Task: estimate the PBE+D3(BJ) result for R-Nb<sub>2</sub>O<sub>5</sub>.
Answer: density 4.478 g/cm³, lattice constant a 12.94 Å, lattice constant b 3.825 Å, lattice constant c 3.983 Å and β of the conventional cell 90.66 °
When Nb2O5 (phase not stated) is measured, the density is 4.55 g/cm³.

Task: estimate the DFT (r2SCAN) result for rhenium molybdenum tungsten sulfide (ReMoWS<sub>9</sub>) in No. 156.
Answer: formation energy 0.00 eV per atom